compound, space group, case, functional, result
CoNiSi₄, "Pmmn, orthorhombic", "substitutional Pd impurity at the Co site, 1 out of 4", PBEsol, density of states within about 0.4 eV of the Fermi level 0.182 states/eV per atom
RuCuAl₃, "I4mm, tetragonal", -, r2SCAN+rVV10, density of states within about 0.2 eV of the Fermi level 0.232 states/eV per atom
Pd₂Te₃, "R3̄c, rhombohedral", "substitutional Br impurity at the Te site, 1 out of 18", HSE12s, density of states within about 0.4 eV of the Fermi level 0.440 states/eV per atom
NaO₂Cl (1 0 0), "C2/c, monoclinic", 11.6 Å thick, r2SCAN, electron affinity 2.38 eV